amorphous Ga-Zn oxide (Ga:Zn = 2:1), O atom (of a hydroxyl; neighbours Zn at 1.98 Å (which has 4 O), Ga at 2.03 Å (5 O); H at 0.968 Å; 0.97 Å from the defect) at interstitial H (charge +1; as a hydroxyl; nearest metals Zn at 2.3 Å, Ga at 2.4 Å, Zn at 2.8 Å, Ga at 3.0 Å and Ga at 3.1 Å), 1 eV broadening, energy scale calibrated to ZnO's measured peak
functional: r2SCAN with half a core hole
remark: such values missed their lab check; a learned potential made the glass
onset of the O K-edge absorption (where the cross-section reaches 0.25 Mb): 533.62 eV
centroid of the O K-edge absorption (over 528 to 548 eV): 540.36 eV
peak energy of the O K-edge absorption (1st of 3 peaks): 536.2 eV
peak energy of the O K-edge absorption (2nd of 3 peaks): 540.4 eV
peak energy of the O K-edge absorption (3rd of 3 peaks): 545.1 eV

amorphous oxide with a metal composition of In:Ga:Zn = 1:4:1, O atom (of a hydroxyl; neighbours Ga at 1.97 Å (which has 5 O), In at 2.15 Å (6 O), Zn at 2.21 Å (5 O); H at 0.997 Å; 1.0 Å from the defect) at interstitial H (charge +1; as a hydroxyl; nearest metals Zn at 2.5 Å, Ga at 2.6 Å, In at 2.6 Å, Ga at 2.8 Å and Ga at 2.8 Å), broadening of 1 eV, energy axis shifted so the ZnO peak matches experiment
functional: LAK with a full core hole on r2SCAN geometries
remark: such values missed their lab check; a learned potential made the glass; includes a lasting rearrangement of the glass
onset of the O K-edge absorption (where the cross-section reaches 0.25 Mb): 533.75 eV
centroid of the O K-edge absorption (over 528 to 548 eV): 539.69 eV
peak energy of the O K-edge absorption (1st of 2 peaks): 538.9 eV
peak energy of the O K-edge absorption (2nd of 2 peaks): 546.1 eV

Ga2O3 (amorphous), O atom (neighbours Ga at 1.82 Å (which has 4 O), Ga at 1.87 Å (4 O), Ga at 2.11 Å (6 O)), pristine structure from quench run 5, 1 eV line broadening, absolute energy scale set by the measured peak of ZnO
functional: r2SCAN with a full core hole
remark: such values missed their lab check; a learned potential made the glass
onset of the O K-edge absorption (where the cross-section reaches 0.25 Mb): 532.34 eV
centroid of the O K-edge absorption (over 528 to 548 eV): 538.69 eV
peak energy of the O K-edge absorption (1st of 2 peaks): 534.1 eV
peak energy of the O K-edge absorption (2nd of 2 peaks): 538.9 eV

low-density amorphous InGaZnO4 (5.53 g/cm³), O atom (neighbours Ga at 2.00 Å (which has 5 O), In at 2.11 Å (4 O), Zn at 2.14 Å (4 O), In at 2.26 Å (5 O); 2.76 Å from the defect) at an O vacancy (charge +2; the missing O was bonded to 2 In, 1 Ga and 1 Zn; nearest metals Ga at 2.0 Å, Zn at 2.0 Å, In at 2.2 Å, In at 2.7 Å and In at 2.8 Å), broadening of 1 eV, energy axis shifted so the ZnO peak matches experiment
functional: r2SCAN with a full core hole
remark: such values missed their lab check; a learned potential made the glass
onset of the O K-edge absorption (where the cross-section reaches 0.25 Mb): 531.45 eV
centroid of the O K-edge absorption (over 528 to 548 eV): 538.26 eV
peak energy of the O K-edge absorption (1st of 5 peaks): 532.5 eV
peak energy of the O K-edge absorption (2nd of 5 peaks): 534.3 eV
peak energy of the O K-edge absorption (3rd of 5 peaks): 536.3 eV
peak energy of the O K-edge absorption (4th of 5 peaks): 538.4 eV

amorphous In-Ga oxide (In:Ga = 2:1), O atom (neighbours Ga at 1.82 Å (which has 4 O), Ga at 1.94 Å (5 O), In at 2.16 Å (6 O)), defect-free, quenched sample 5, 1 eV broadening, energy scale calibrated to ZnO's measured peak
functional: LAK with a full core hole on r2SCAN geometries
remark: such values missed their lab check; a learned potential made the glass
onset of the O K-edge absorption (where the cross-section reaches 0.25 Mb): 532.22 eV
centroid of the O K-edge absorption (over 528 to 548 eV): 538.72 eV
peak energy of the O K-edge absorption (1st of 3 peaks): 534.5 eV
peak energy of the O K-edge absorption (2nd of 3 peaks): 538.2 eV
peak energy of the O K-edge absorption (3rd of 3 peaks): 546.3 eV

amorphous oxide of In and Zn in the atomic ratio 5:1, O atom (neighbours In at 2.12 Å (which has 5 O), In at 2.18 Å (5 O), In at 2.18 Å (6 O), In at 2.24 Å (6 O)), pristine structure from quench run 5, 1 eV line broadening, absolute energy scale set by the measured peak of ZnO
functional: r2SCAN with a full core hole
remark: such values missed their lab check; a learned potential made the glass
onset of the O K-edge absorption (where the cross-section reaches 0.25 Mb): 531.52 eV
centroid of the O K-edge absorption (over 528 to 548 eV): 538.46 eV
peak energy of the O K-edge absorption (1st of 2 peaks): 533.3 eV
peak energy of the O K-edge absorption (2nd of 2 peaks): 540.4 eV

amorphous In-Zn oxide (In:Zn = 2:1), O atom (neighbours Zn at 2.01 Å (which has 5 O), In at 2.10 Å (6 O), In at 2.18 Å (6 O), In at 2.23 Å (6 O)), defect-free, quenched sample 4, 1 eV broadening, energy scale calibrated to ZnO's measured peak
functional: LAK with a full core hole on r2SCAN geometries
remark: such values missed their lab check; a learned potential made the glass
onset of the O K-edge absorption (where the cross-section reaches 0.25 Mb): 531.78 eV
centroid of the O K-edge absorption (over 528 to 548 eV): 538.26 eV
peak energy of the O K-edge absorption (1st of 2 peaks): 534.3 eV
peak energy of the O K-edge absorption (2nd of 2 peaks): 537.4 eV

amorphous In2O3, O atom (neighbours In at 2.09 Å (which has 4 O), In at 2.22 Å (6 O), In at 2.24 Å (6 O), In at 2.45 Å (6 O)), defect-free, quenched sample 7, 1 eV broadening, energy scale calibrated to ZnO's measured peak
functional: LAK with a full core hole on r2SCAN geometries
remark: such values missed their lab check; a learned potential made the glass
onset of the O K-edge absorption (where the cross-section reaches 0.25 Mb): 531.27 eV
centroid of the O K-edge absorption (over 528 to 548 eV): 537.88 eV
peak energy of the O K-edge absorption (1st of 2 peaks): 533.7 eV
peak energy of the O K-edge absorption (2nd of 2 peaks): 538.5 eV

amorphous oxide with a metal composition of In:Ga:Zn = 3:1:1, mean spectrum of 8 random O atoms, pristine structure from quench run 7, 1 eV line broadening, absolute energy scale set by the measured peak of ZnO
functional: r2SCAN with half a core hole
remark: such values missed their lab check; a learned potential made the glass
onset of the O K-edge absorption (where the cross-section reaches 0.25 Mb): 531.72 eV
centroid of the O K-edge absorption (over 528 to 548 eV): 538.71 eV
peak energy of the O K-edge absorption (the only peak): 534.8 eV

amorphous oxide with a metal composition of In:Ga:Zn = 2:3:1, O atom (neighbours Ga at 1.83 Å (which has 4 O), In at 2.07 Å (6 O), In at 2.19 Å (5 O)), pristine structure from quench run 6, 1 eV line broadening, absolute energy scale set by the measured peak of ZnO
functional: r2SCAN with half a core hole
remark: such values missed their lab check; a learned potential made the glass
onset of the O K-edge absorption (where the cross-section reaches 0.25 Mb): 531.68 eV
centroid of the O K-edge absorption (over 528 to 548 eV): 538.86 eV
peak energy of the O K-edge absorption (1st of 4 peaks): 534.1 eV
peak energy of the O K-edge absorption (2nd of 4 peaks): 538.4 eV
peak energy of the O K-edge absorption (3rd of 4 peaks): 541.2 eV
peak energy of the O K-edge absorption (4th of 4 peaks): 544.2 eV

amorphous In-Zn oxide (In:Zn = 1:5), O atom (neighbours Zn at 1.91 Å (which has 4 O), Zn at 1.96 Å (3 O), Zn at 2.03 Å (4 O), In at 2.16 Å (5 O); 2.51 Å from the defect) at an O vacancy (charge 0; the missing O was bonded to 1 In and 3 Zn; nearest metals Zn at 1.7 Å, Zn at 1.7 Å, Zn at 1.7 Å, In at 2.5 Å and In at 3.4 Å), 1 eV broadening, energy scale calibrated to ZnO's measured peak
functional: r2SCAN with a full core hole
remark: such values missed their lab check; a learned potential made the glass
onset of the O K-edge absorption (where the cross-section reaches 0.25 Mb): 531.88 eV
centroid of the O K-edge absorption (over 528 to 548 eV): 538.57 eV
peak energy of the O K-edge absorption (1st of 2 peaks): 535.4 eV
peak energy of the O K-edge absorption (2nd of 2 peaks): 537.8 eV

amorphous oxide with a metal composition of In:Ga:Zn = 3:2:1, O atom (neighbours Ga at 1.90 Å (which has 5 O), In at 2.15 Å (6 O), Zn at 2.20 Å (5 O), In at 2.27 Å (5 O)), pristine structure from quench run 3, 1 eV line broadening, absolute energy scale set by the measured peak of ZnO
functional: r2SCAN with half a core hole
remark: such values missed their lab check; a learned potential made the glass
onset of the O K-edge absorption (where the cross-section reaches 0.25 Mb): 531.96 eV
centroid of the O K-edge absorption (over 528 to 548 eV): 538.80 eV
peak energy of the O K-edge absorption (1st of 4 peaks): 534.3 eV
peak energy of the O K-edge absorption (2nd of 4 peaks): 538.1 eV
peak energy of the O K-edge absorption (3rd of 4 peaks): 541.1 eV
peak energy of the O K-edge absorption (4th of 4 peaks): 545.6 eV

amorphous oxide of In and Zn in the atomic ratio 1:1, random O atom, free of defects
functional: LAK with a full core hole on r2SCAN geometries
remark: such values missed their lab check; a learned potential made the glass
onset of the O K-edge absorption (where the cross-section reaches 0.25 Mb, with 1 eV broadening, calibrated to ZnO's measured peak, mean over 56 sites): 531.60 eV
onset of the O K-edge absorption (where the cross-section reaches 0.25 Mb, with 1 eV broadening, calibrated to ZnO's measured peak, lowest of 56 sites): 530.71 eV
onset of the O K-edge absorption (where the cross-section reaches 0.25 Mb, with 1 eV broadening, calibrated to ZnO's measured peak, highest of 56 sites): 532.29 eV
scatter (1σ) of the onset of the O K-edge absorption (over 56 sites): 0.39 eV
onset of the O K-edge absorption (where the cross-section reaches 0.25 Mb, with 1 eV broadening, calibrated to ZnO's measured peak, mean over the 3 sites where it's bonded to 2 In and 1 Zn): 530.93 eV
onset of the O K-edge absorption (where the cross-section reaches 0.25 Mb, with 1 eV broadening, calibrated to ZnO's measured peak, mean over the 20 sites where it's bonded to 2 In and 2 Zn): 531.74 eV

amorphous In-Ga-Zn oxide (In:Ga:Zn = 10:1:1), O atom (neighbours In at 2.14 Å (which has 5 O), In at 2.15 Å (5 O), In at 2.26 Å (6 O), In at 2.40 Å (5 O); 2.37 Å from the defect) at an O vacancy (charge +2; the missing O was bonded to 4 In; nearest metals In at 2.1 Å, In at 2.2 Å, In at 2.5 Å, In at 2.6 Å and Zn at 3.4 Å), 1 eV broadening, energy scale calibrated to ZnO's measured peak
functional: LAK with a full core hole on r2SCAN geometries
remark: such values missed their lab check; a learned potential made the glass
onset of the O K-edge absorption (where the cross-section reaches 0.25 Mb): 530.93 eV
centroid of the O K-edge absorption (over 528 to 548 eV): 538.12 eV
peak energy of the O K-edge absorption (1st of 3 peaks): 533.0 eV
peak energy of the O K-edge absorption (2nd of 3 peaks): 538.8 eV
peak energy of the O K-edge absorption (3rd of 3 peaks): 543.7 eV

amorphous oxide with a metal composition of In:Ga:Zn = 5:1:6, O atom (neighbours Zn at 1.96 Å (which has 4 O), Zn at 1.98 Å (4 O), Zn at 2.03 Å (4 O), In at 2.20 Å (5 O); 2.44 Å from the defect) at an O vacancy (charge 0; the missing O was bonded to 2 In and 2 Zn; nearest metals In at 1.6 Å, In at 1.9 Å, Zn at 2.3 Å, Zn at 2.7 Å and Zn at 2.9 Å), broadening of 1 eV, energy axis shifted so the ZnO peak matches experiment
functional: r2SCAN with a full core hole
remark: such values missed their lab check; a learned potential made the glass
onset of the O K-edge absorption (where the cross-section reaches 0.25 Mb): 532.12 eV
centroid of the O K-edge absorption (over 528 to 548 eV): 538.30 eV
peak energy of the O K-edge absorption (the only peak): 534.5 eV

amorphous oxide with a metal composition of In:Ga:Zn = 2:1:2, O atom (neighbours Ga at 1.82 Å (which has 4 O), Ga at 1.87 Å (4 O), Zn at 2.01 Å (5 O)), pristine structure from quench run 5, 1 eV line broadening, absolute energy scale set by the measured peak of ZnO
functional: r2SCAN with half a core hole
remark: such values missed their lab check; a learned potential made the glass
onset of the O K-edge absorption (where the cross-section reaches 0.25 Mb): 532.78 eV
centroid of the O K-edge absorption (over 528 to 548 eV): 539.08 eV
peak energy of the O K-edge absorption (1st of 2 peaks): 535.5 eV
peak energy of the O K-edge absorption (2nd of 2 peaks): 544.3 eV

amorphous oxide with a metal composition of In:Ga:Zn = 1:1:2, O atom (of a hydroxyl; neighbours Ga at 1.85 Å (which has 4 O), Zn at 2.20 Å (4 O), In at 2.22 Å (5 O); H at 1.015 Å; 1.01 Å from the defect) at interstitial H (charge +1; as a hydroxyl; nearest metals Ga at 2.5 Å, In at 2.7 Å, Zn at 2.7 Å, Zn at 2.7 Å and Zn at 2.9 Å), broadening of 1 eV, energy axis shifted so the ZnO peak matches experiment
functional: r2SCAN with half a core hole
remark: such values missed their lab check; a learned potential made the glass
onset of the O K-edge absorption (where the cross-section reaches 0.25 Mb): 533.24 eV
centroid of the O K-edge absorption (over 528 to 548 eV): 540.65 eV
peak energy of the O K-edge absorption (1st of 3 peaks): 537.1 eV
peak energy of the O K-edge absorption (2nd of 3 peaks): 540.1 eV
peak energy of the O K-edge absorption (3rd of 3 peaks): 541.9 eV

amorphous oxide of Ga and Zn in the atomic ratio 1:2, O atom (of a hydroxyl; neighbours Ga at 1.90 Å (which has 4 O), Ga at 2.24 Å (5 O), Zn at 2.28 Å (4 O); H at 0.979 Å; 0.98 Å from the defect) at interstitial H (charge +1; as a hydroxyl; nearest metals Ga at 2.4 Å, Zn at 2.5 Å, Zn at 2.5 Å, Zn at 2.7 Å and Zn at 2.7 Å), broadening of 1 eV, energy axis shifted so the ZnO peak matches experiment
functional: r2SCAN with a full core hole
remark: such values missed their lab check; a learned potential made the glass; includes a lasting rearrangement of the glass
onset of the O K-edge absorption (where the cross-section reaches 0.25 Mb): 533.77 eV
centroid of the O K-edge absorption (over 528 to 548 eV): 539.46 eV
peak energy of the O K-edge absorption (the only peak): 538.3 eV

amorphous In-Zn oxide (In:Zn = 1:3), O atom (of a hydroxyl; neighbours Zn at 2.07 Å (which has 4 O), In at 2.22 Å (6 O), In at 2.35 Å (6 O); H at 0.974 Å; 0.97 Å from the defect) at interstitial H (charge +1; as a hydroxyl; nearest metals Zn at 2.4 Å, In at 2.5 Å, Zn at 2.5 Å, In at 2.6 Å and Zn at 3.0 Å), 1 eV broadening, energy scale calibrated to ZnO's measured peak
functional: r2SCAN with a full core hole
remark: such values missed their lab check; a learned potential made the glass
onset of the O K-edge absorption (where the cross-section reaches 0.25 Mb): 533.49 eV
centroid of the O K-edge absorption (over 528 to 548 eV): 539.02 eV
peak energy of the O K-edge absorption (1st of 3 peaks): 535.5 eV
peak energy of the O K-edge absorption (2nd of 3 peaks): 538.7 eV
peak energy of the O K-edge absorption (3rd of 3 peaks): 544.1 eV

amorphous oxide of In and Ga in the atomic ratio 1:2, O atom (of a hydroxyl; neighbours In at 2.13 Å (which has 6 O), In at 2.17 Å (6 O); H at 0.980 Å; 0.98 Å from the defect) at interstitial H (charge +1; as a hydroxyl; nearest metals Ga at 2.4 Å, In at 2.5 Å, Ga at 2.6 Å, In at 2.7 Å and Ga at 2.8 Å), broadening of 1 eV, energy axis shifted so the ZnO peak matches experiment
functional: r2SCAN with a full core hole
remark: such values missed their lab check; a learned potential made the glass
onset of the O K-edge absorption (where the cross-section reaches 0.25 Mb): 533.07 eV
centroid of the O K-edge absorption (over 528 to 548 eV): 539.09 eV
peak energy of the O K-edge absorption (1st of 2 peaks): 536.0 eV
peak energy of the O K-edge absorption (2nd of 2 peaks): 538.8 eV

amorphous oxide with a metal composition of In:Ga:Zn = 1:3:6, O atom (neighbours Ga at 1.88 Å (which has 4 O), Zn at 2.00 Å (4 O), Zn at 2.04 Å (4 O), Zn at 2.10 Å (4 O)), pristine structure from quench run 7, 1 eV line broadening, absolute energy scale set by the measured peak of ZnO
functional: r2SCAN with a full core hole
remark: such values missed their lab check; a learned potential made the glass
onset of the O K-edge absorption (where the cross-section reaches 0.25 Mb): 532.53 eV
centroid of the O K-edge absorption (over 528 to 548 eV): 538.54 eV
peak energy of the O K-edge absorption (1st of 2 peaks): 535.3 eV
peak energy of the O K-edge absorption (2nd of 2 peaks): 536.7 eV

amorphous In-Ga-Zn oxide (In:Ga:Zn = 1:1:4), O atom (neighbours Ga at 1.87 Å (which has 4 O), Zn at 1.94 Å (4 O), In at 2.13 Å (5 O); 2.86 Å from the defect) at an O vacancy (charge +2; the missing O was bonded to 1 In and 2 Zn; nearest metals Zn at 1.9 Å, Zn at 2.2 Å, Zn at 2.6 Å, In at 3.0 Å and In at 3.4 Å), 1 eV broadening, energy scale calibrated to ZnO's measured peak
functional: LAK with a full core hole on r2SCAN geometries
remark: such values missed their lab check; a learned potential made the glass
onset of the O K-edge absorption (where the cross-section reaches 0.25 Mb): 531.42 eV
centroid of the O K-edge absorption (over 528 to 548 eV): 538.41 eV
peak energy of the O K-edge absorption (1st of 3 peaks): 534.8 eV
peak energy of the O K-edge absorption (2nd of 3 peaks): 536.7 eV
peak energy of the O K-edge absorption (3rd of 3 peaks): 544.9 eV

amorphous oxide with a metal composition of In:Ga:Zn = 1:3:2, O atom (neighbours Ga at 1.86 Å (which has 4 O), Ga at 1.92 Å (5 O), In at 2.13 Å (5 O)), pristine structure from quench run 7, 1 eV line broadening, absolute energy scale set by the measured peak of ZnO
functional: LAK with a full core hole on r2SCAN geometries
remark: such values missed their lab check; a learned potential made the glass
onset of the O K-edge absorption (where the cross-section reaches 0.25 Mb): 532.39 eV
centroid of the O K-edge absorption (over 528 to 548 eV): 538.46 eV
peak energy of the O K-edge absorption (the only peak): 536.9 eV

amorphous In-Zn oxide (In:Zn = 1:2), O atom (neighbours Zn at 1.93 Å (which has 4 O), Zn at 1.94 Å (4 O), Zn at 2.01 Å (5 O), Zn at 2.46 Å (4 O)), defect-free, quenched sample 7, rearranged to a lower form, 1 eV broadening, energy scale calibrated to ZnO's measured peak
functional: r2SCAN with half a core hole
remark: such values missed their lab check; a learned potential made the glass
onset of the O K-edge absorption (where the cross-section reaches 0.25 Mb): 531.49 eV
centroid of the O K-edge absorption (over 528 to 548 eV): 538.73 eV
peak energy of the O K-edge absorption (1st of 3 peaks): 533.5 eV
peak energy of the O K-edge absorption (2nd of 3 peaks): 536.1 eV
peak energy of the O K-edge absorption (3rd of 3 peaks): 544.1 eV

amorphous oxide of Ga and Zn in the atomic ratio 1:5, O atom (neighbours Zn at 1.85 Å (which has 3 O), Zn at 1.94 Å (4 O), Zn at 1.95 Å (4 O)), pristine structure from quench run 1, 1 eV line broadening, absolute energy scale set by the measured peak of ZnO
functional: r2SCAN with a full core hole
remark: such values missed their lab check; a learned potential made the glass
onset of the O K-edge absorption (where the cross-section reaches 0.25 Mb): 531.46 eV
centroid of the O K-edge absorption (over 528 to 548 eV): 538.50 eV
peak energy of the O K-edge absorption (1st of 5 peaks): 534.4 eV
peak energy of the O K-edge absorption (2nd of 5 peaks): 538.0 eV
peak energy of the O K-edge absorption (3rd of 5 peaks): 540.3 eV
peak energy of the O K-edge absorption (4th of 5 peaks): 544.4 eV

amorphous oxide with a metal composition of In:Ga:Zn = 2:1:1, O atom (of a hydroxyl; neighbours Ga at 1.98 Å (which has 4 O), Zn at 2.26 Å (5 O), In at 2.28 Å (6 O); H at 1.016 Å; 1.02 Å from the defect) at interstitial H (charge +1; as a hydroxyl; nearest metals Ga at 2.3 Å, Zn at 2.5 Å, In at 2.7 Å, Ga at 2.7 Å and Zn at 2.8 Å), broadening of 1 eV, energy axis shifted so the ZnO peak matches experiment
functional: r2SCAN with half a core hole
remark: such values missed their lab check; a learned potential made the glass
onset of the O K-edge absorption (where the cross-section reaches 0.25 Mb): 533.65 eV
centroid of the O K-edge absorption (over 528 to 548 eV): 540.14 eV
peak energy of the O K-edge absorption (1st of 2 peaks): 539.5 eV
peak energy of the O K-edge absorption (2nd of 2 peaks): 541.7 eV

amorphous oxide of Ga and Zn in the atomic ratio 1:1, O atom (neighbours Ga at 1.94 Å (which has 4 O), Zn at 2.05 Å (4 O), Zn at 2.09 Å (5 O), Zn at 2.10 Å (5 O)), pristine structure from quench run 1, 1 eV line broadening, absolute energy scale set by the measured peak of ZnO
functional: r2SCAN with half a core hole
remark: such values missed their lab check; a learned potential made the glass
onset of the O K-edge absorption (where the cross-section reaches 0.25 Mb): 531.73 eV
centroid of the O K-edge absorption (over 528 to 548 eV): 538.66 eV
peak energy of the O K-edge absorption (1st of 4 peaks): 533.1 eV
peak energy of the O K-edge absorption (2nd of 4 peaks): 536.9 eV
peak energy of the O K-edge absorption (3rd of 4 peaks): 540.0 eV
peak energy of the O K-edge absorption (4th of 4 peaks): 542.6 eV